First-principles data

LuSi (Cmcm, orthorhombic), Lu vacancy | PBEsol + dilute-defect thermodynamics (remark: the same calculation in r2SCAN missed its lab check on diffusion in compounds) | effective (Arrhenius) formation energy at 300 °C (stoichiometric crystal) 2.25 eV | effective (Arrhenius) formation energy at 300 °C (0.2 at.% excess Lu) 4.52 eV | effective (Arrhenius) formation energy at 300 °C (0.2 at.% excess Si) 0.98 eV
TiSi (Pnma, orthorhombic), Ti-on-Si antisite | RPBE + dilute-defect thermodynamics (remark: not checked against measurements) | effective (Arrhenius) formation energy at 300 °C (stoichiometric crystal) 3.18 eV | effective (Arrhenius) formation energy at 300 °C (0.2 at.% excess Si) 6.42 eV | effective (Arrhenius) formation energy at 300 °C (0.2 at.% excess Ti) 0.00 eV
Al6Re (Cmcm, orthorhombic), Re vacancy | r2SCAN + dilute-defect thermodynamics (remark: this method missed its lab check on diffusion in compounds) | effective (Arrhenius) formation energy at 300 °C (stoichiometric crystal) 1.17 eV | effective (Arrhenius) formation energy at 300 °C (0.2 at.% excess Al) 0.10 eV | effective (Arrhenius) formation energy at 300 °C (0.2 at.% excess Re) 2.84 eV
ZrSi (Cmcm), Si on Zr's site | r2SCAN + dilute-defect thermodynamics (remark: not checked against measurements) | effective (Arrhenius) formation energy at 300 °C (stoichiometric crystal) 3.29 eV | effective (Arrhenius) formation energy at 300 °C (0.2 at.% excess Si) 0.00 eV | effective (Arrhenius) formation energy at 300 °C (0.2 at.% excess Zr) 7.83 eV
OsSi (Pm-3m, cubic), interstitial Os, osmium split-interstitial pair centered on an osmium lattice site, approx. ⟨01-1⟩-oriented | PBEsol + dilute-defect thermodynamics (remark: not checked against measurements; uses lower magnetic states in which it wasn't relaxed) | effective (Arrhenius) formation energy at 300 °C (stoichiometric crystal) 8.60 eV | effective (Arrhenius) formation energy at 300 °C (0.2 at.% excess Os) 7.41 eV | effective (Arrhenius) formation energy at 300 °C (0.2 at.% excess Si) 9.79 eV
Al3Ta (I4/mmm, tetragonal), Ta_Al antisite paired with an Al interstitial, minimum-energy arrangement from the configurations searched, D022-type crystal | RPBE + dilute-defect thermodynamics (remark: not checked against measurements) | effective (Arrhenius) formation energy at 300 °C (stoichiometric crystal) 5.48 eV | effective (Arrhenius) formation energy at 300 °C (0.2 at.% excess Al) 6.64 eV | effective (Arrhenius) formation energy at 300 °C (0.2 at.% excess Ta) 4.61 eV
PdSi (Pnma, orthorhombic), Si_Pd antisite paired with an Pd interstitial, most stable of the geometries considered | RPBE + dilute-defect thermodynamics (remark: not checked against measurements) | effective (Arrhenius) formation energy at 300 °C (stoichiometric crystal) 2.21 eV | effective (Arrhenius) formation energy at 300 °C (0.2 at.% excess Pd) 2.95 eV | effective (Arrhenius) formation energy at 300 °C (0.2 at.% excess Si) 1.58 eV
Al2Ti (Cmmm), Ti vacancy, with the a axis shorter than b | r2SCAN + dilute-defect thermodynamics (remark: this method missed its lab check on diffusion in compounds; uses lower magnetic states in which it wasn't relaxed) | effective (Arrhenius) formation energy at 300 °C (stoichiometric crystal) 1.42 eV | effective (Arrhenius) formation energy at 300 °C (0.2 at.% excess Al) 0.64 eV | effective (Arrhenius) formation energy at 300 °C (0.2 at.% excess Ti) 2.19 eV
AuAl (P21/m), interstitial Al, in an open site, not as a dumbbell, lowest such form found, cell with β = 92° | r2SCAN + dilute-defect thermodynamics (remark: not checked against measurements) | effective (Arrhenius) formation energy at 300 °C (stoichiometric crystal) 1.96 eV | effective (Arrhenius) formation energy at 300 °C (0.2 at.% excess Al) 1.54 eV | effective (Arrhenius) formation energy at 300 °C (0.2 at.% excess Au) 2.52 eV
NiSi2 (Fm-3m, cubic), Si-on-Ni antisite | r2SCAN + dilute-defect thermodynamics (remark: not checked against measurements; which defect holds an off-stoichiometry is unsure) | effective (Arrhenius) formation energy at 300 °C (stoichiometric crystal) 0.74 eV | effective (Arrhenius) formation energy at 300 °C (0.2 at.% excess Ni) 2.09 eV | effective (Arrhenius) formation energy at 300 °C (0.2 at.% excess Si) -0.13 eV
CoSi (P213), Si on Co's site paired with interstitial Co, lowest such form found | RPBE + dilute-defect thermodynamics (remark: not checked against measurements) | effective (Arrhenius) formation energy at 300 °C (stoichiometric crystal) 5.82 eV | effective (Arrhenius) formation energy at 300 °C (0.2 at.% excess Co) 6.39 eV | effective (Arrhenius) formation energy at 300 °C (0.2 at.% excess Si) 4.68 eV
Ni5Al3 (Cmmm, orthorhombic), Al vacancy, m2m site (multiplicity 4), a shorter than b | RPBE + dilute-defect thermodynamics (remark: the same calculation in r2SCAN missed its lab check on diffusion in compounds) | effective (Arrhenius) formation energy at 300 °C (stoichiometric crystal) 1.73 eV | effective (Arrhenius) formation energy at 300 °C (0.2 at.% excess Al) 1.99 eV | effective (Arrhenius) formation energy at 300 °C (0.2 at.% excess Ni) 1.48 eV
Al5Mo (R-3c, rhombohedral), Mo-on-Al antisite, 12-fold Wyckoff position with 3. symmetry | RPBE + dilute-defect thermodynamics (remark: not checked against measurements) | effective (Arrhenius) formation energy at 300 °C (stoichiometric crystal) 2.21 eV | effective (Arrhenius) formation energy at 300 °C (0.2 at.% excess Al) 2.99 eV | effective (Arrhenius) formation energy at 300 °C (0.2 at.% excess Mo) 0.00 eV
Pd2Al3 (P-3m1), Pd on Al's site, site of multiplicity 1 and symmetry -3m. | RPBE + dilute-defect thermodynamics (remark: not checked against measurements) | effective (Arrhenius) formation energy at 300 °C (stoichiometric crystal) 2.62 eV | effective (Arrhenius) formation energy at 300 °C (0.2 at.% excess Al) 3.12 eV | effective (Arrhenius) formation energy at 300 °C (0.2 at.% excess Pd) 1.79 eV
Al2La (Fd-3m), La vacancy | RPBE + dilute-defect thermodynamics (remark: the same calculation in r2SCAN missed its lab check on diffusion in compounds) | effective (Arrhenius) formation energy at 300 °C (stoichiometric crystal) 1.25 eV | effective (Arrhenius) formation energy at 300 °C (0.2 at.% excess Al) 0.22 eV | effective (Arrhenius) formation energy at 300 °C (0.2 at.% excess La) 2.42 eV
CoSi2 (Fm-3m), Si on Co's site | RPBE + dilute-defect thermodynamics (remark: not checked against measurements) | effective (Arrhenius) formation energy at 300 °C (stoichiometric crystal) 0.53 eV | effective (Arrhenius) formation energy at 300 °C (0.2 at.% excess Co) 1.46 eV | effective (Arrhenius) formation energy at 300 °C (0.2 at.% excess Si) -0.01 eV